Mg3HgZnSe5 (R3m, No. 160) by PBEsol → effective mass of electrons 0.10 m₀
B3P2As (P3m1, No. 156) by HSE12 → effective mass of electrons 0.29 m₀